Computed values

Q: What does r2SCAN give for an O atom (bonded to 1 In, 2 Ga and 1 Zn; 2.82 Å from the defect) at interstitial H (charge -1; as H on metal; nearest metals Zn at 1.6 Å, Zn at 1.8 Å, Zn at 2.9 Å, In at 3.3 Å and Ga at 3.5 Å) in a-InGaZnO (In:Ga:Zn = 1:2:1) (remark: not checked against measurements; a learned potential made the glass; usually not the lowest form at this charge; includes a lasting rearrangement of the glass; without the cell's charged background, about 0.2 eV higher per unit of positive charge; with the core hole its sign may differ)?
A: The initial-state O 1s binding-energy shift (relative to its element's mean in the defect-free film) is 0.46 eV and the initial-state O 1s binding-energy shift (relative to the same atom without the defect) is -0.12 eV.

Q: What does r2SCAN give for an O atom (neighbours Zn at 1.98 Å (which has 4 O), Zn at 2.01 Å (3 O), In at 2.14 Å (6 O), In at 2.15 Å (6 O); 2.64 Å from the defect) at an O vacancy holding one H (charge -1; as H on metal; the missing O was bonded to 4 Zn; nearest metals Zn at 1.7 Å, Zn at 1.7 Å, Zn at 1.9 Å, Zn at 2.3 Å and Zn at 3.2 Å) in amorphous indium-zinc oxide (1:2 In:Zn) (remark: not checked against measurements; a learned potential made the glass; it may ionize in a larger cell; metals trap two of the electrons, and in HSE06 such forms are almost never as stable as charge +1; without the cell's charged background, about 0.2 eV higher per unit of positive charge; with the core hole its sign may differ)?
A: The initial-state O 1s binding-energy shift (relative to its element's mean in the defect-free film) is -0.14 eV and the initial-state O 1s binding-energy shift (relative to the same atom without the defect) is -0.31 eV.

Q: What does r2SCAN give for an O atom (bonded to 1 In, 1 Ga and 1 Zn; 2.76 Å from the defect) at an O vacancy holding one H (charge +1; as H on metal; the missing O was bonded to 1 In, 1 Ga and 2 Zn; nearest metals Zn at 1.9 Å, Zn at 2.0 Å, Ga at 2.4 Å, In at 2.4 Å and Zn at 2.9 Å) in a-InGaZnO (In:Ga:Zn = 1:3:6) (remark: not checked against measurements; a learned potential made the glass; without the cell's charged background, about 0.2 eV higher per unit of positive charge; with the core hole its sign may differ)?
A: The initial-state O 1s binding-energy shift (relative to its element's mean in the defect-free film) is 0.06 eV and the initial-state O 1s binding-energy shift (relative to the same atom without the defect) is 0.39 eV.

Task: estimate the r2SCAN result for an O atom (bonded to 3 Ga; 3.80 Å from the defect) at an O vacancy with two H 3.9 and 4.1 Å away (charge 0; as two H on metals; the missing O was bonded to 3 Ga; the metals nearest to the vacant site are Ga at 2.1 Å, Ga at 2.1 Å, Ga at 2.8 Å, Ga at 2.9 Å and Ga at 2.9 Å) in amorphous indium-gallium oxide (1:5 In:Ga) (remark: not checked against measurements; a learned potential made the glass; includes a lasting rearrangement of the glass; with the core hole its sign may differ).
Answer: initial-state O 1s binding-energy shift (relative to its element's mean in the defect-free film) 0.24 eV and initial-state O 1s binding-energy shift (relative to the same atom without the defect) -0.38 eV

Task: estimate the r2SCAN result for an O atom (bonded to 1 In and 3 Ga; 3.82 Å from the defect) at an O vacancy (charge +2; the missing O was bonded to 1 In and 2 Ga; nearest metals Ga at 2.2 Å, In at 2.2 Å, Ga at 2.8 Å, Zn at 3.0 Å and In at 3.1 Å) in a-InGaZnO (In:Ga:Zn = 2:3:1) (remark: not checked against measurements; a learned potential made the glass; without the cell's charged background, about 0.2 eV higher per unit of positive charge; with the core hole its sign may differ).
Answer: initial-state O 1s binding-energy shift (relative to its element's mean in the defect-free film) 0.31 eV and initial-state O 1s binding-energy shift (relative to the same atom without the defect) 0.34 eV

Task: estimate the r2SCAN result for an O atom (bonded to 4 In; to 3 In without the defect; 3.70 Å from the defect) at an O vacancy (charge +2; the missing O was bonded to 2 In and 1 Zn; nearest metals Zn at 1.9 Å, In at 1.9 Å, In at 2.3 Å, In at 3.1 Å and In at 3.2 Å) in a-InGaZnO (In:Ga:Zn = 4:1:1) (remark: not checked against measurements; a learned potential made the glass; without the cell's charged background, about 0.2 eV higher per unit of positive charge; with the core hole its sign may differ).
Answer: initial-state O 1s binding-energy shift (relative to its element's mean in the defect-free film) -0.18 eV and initial-state O 1s binding-energy shift (relative to the same atom without the defect) -0.06 eV

Q: What does r2SCAN give for an O atom (bonded to 1 Ga and 3 Zn; 3.55 Å from the defect) at two interstitial H from a split H2 (charge 0; as one H on metal and a hydroxyl; the metals nearest to either H are Zn at 1.6 Å, Zn at 2.5 Å, In at 2.6 Å, In at 2.6 Å and In at 2.8 Å) in a-InGaZnO (In:Ga:Zn = 1:1:2) (remark: not checked against measurements; a learned potential made the glass; with the core hole its sign may differ)?
A: The initial-state O 1s binding-energy shift (relative to its element's mean in the defect-free film) is 0.42 eV and the initial-state O 1s binding-energy shift (relative to the same atom without the defect) is -0.03 eV.

Task: estimate the r2SCAN result for an O atom (bonded to 2 Ga and 1 Zn; 3.83 Å from the defect) at an O vacancy holding one H (charge +1; as H on metal; the missing O was bonded to 3 Ga; nearest metals Ga at 1.8 Å, Ga at 1.9 Å, Ga at 2.8 Å, Ga at 3.5 Å and Ga at 3.7 Å) in amorphous gallium-zinc oxide (2:1 Ga:Zn) (remark: not checked against measurements; a learned potential made the glass; includes a lasting rearrangement of the glass; without the cell's charged background, about 0.2 eV higher per unit of positive charge; with the core hole its sign may differ).
Answer: initial-state O 1s binding-energy shift (relative to its element's mean in the defect-free film) -0.20 eV and initial-state O 1s binding-energy shift (relative to the same atom without the defect) 0.02 eV

Task: estimate the r2SCAN result for an O vacancy holding two H (charge 0) in amorphous indium-gallium oxide (1:2 In:Ga) (remark: not checked against measurements; a learned potential made the glass; with the core hole its sign may differ; some sites include a lasting rearrangement of the glass).
Answer: initial-state O 1s binding-energy shift (averaged over the O within 4 Å of the defect, relative to the same atoms without it, mean over 8 sites) -0.06 eV, initial-state O 1s binding-energy shift (averaged over the O within 4 Å of the defect, relative to the same atoms without it, lowest of 8 sites) -0.21 eV, initial-state O 1s binding-energy shift (averaged over the O within 4 Å of the defect, relative to the same atoms without it, highest of 8 sites) 0.04 eV and scatter (1σ) of the initial-state O 1s binding-energy shift (among 8 sites, each averaged over the O within 4 Å of the defect, relative to the same atoms without it) 0.09 eV

Task: estimate the r2SCAN result for an O atom (bonded to 1 Ga and 2 Zn; 2.82 Å from the defect) at an O vacancy holding one H (charge +1; as H on metal; the missing O was bonded to 2 Ga and 1 Zn; nearest metals Ga at 1.9 Å, Ga at 2.0 Å, Zn at 2.6 Å, Zn at 3.0 Å and Zn at 3.4 Å) in amorphous gallium-zinc oxide (1:5 Ga:Zn) (remark: not checked against measurements; a learned potential made the glass; without the cell's charged background, about 0.2 eV higher per unit of positive charge; with the core hole its sign may differ).
Answer: initial-state O 1s binding-energy shift (relative to its element's mean in the defect-free film) 0.30 eV and initial-state O 1s binding-energy shift (relative to the same atom without the defect) 0.37 eV

Q: What does r2SCAN give for an O atom (bonded to 4 In; 2.97 Å from the defect) at an O vacancy holding one H (charge +1; as H on metal; the missing O was bonded to 3 In; nearest metals In at 1.9 Å, In at 2.0 Å, In at 2.1 Å, In at 3.6 Å and In at 3.7 Å) in amorphous In-Zn oxide (In:Zn = 5:1) (remark: not checked against measurements; a learned potential made the glass; without the cell's charged background, about 0.2 eV higher per unit of positive charge; with the core hole its sign may differ)?
A: The initial-state O 1s binding-energy shift (relative to its element's mean in the defect-free film) is 0.26 eV and the initial-state O 1s binding-energy shift (relative to the same atom without the defect) is 0.17 eV.

Q: What does r2SCAN give for an O atom (neighbours Ga at 1.84 Å (which has 4 O), Ga at 1.92 Å (4 O), In at 2.18 Å (5 O); 3.68 Å from the defect) at an O vacancy holding one H (charge +1; as H on metal; the missing O was bonded to 1 In and 2 Ga; nearest metals In at 1.6 Å, Ga at 1.9 Å, Ga at 3.2 Å, In at 3.2 Å and Ga at 3.3 Å) in amorphous indium-gallium oxide (2:1 In:Ga) (remark: not checked against measurements; a learned potential made the glass; includes a lasting rearrangement of the glass; without the cell's charged background, about 0.2 eV higher per unit of positive charge; with the core hole its sign may differ)?
A: The initial-state O 1s binding-energy shift (relative to its element's mean in the defect-free film) is 0.30 eV and the initial-state O 1s binding-energy shift (relative to the same atom without the defect) is -0.57 eV.